Calculated properties

Compound & Case & Method & Remark & Stable charge across the gap of amorphous InGaZnO4 [e] \\
\hline
W on Ga's site with added H near the interface of amorphous SiO₂ on amorphous InGaZnO₄ (model 2) & 6.8 Å deep in a-InGaZnO₄, measured from interface 1 & HISS & one site in one model; shallow levels aren't counted; includes a wider rearrangement of the stack & 4 \\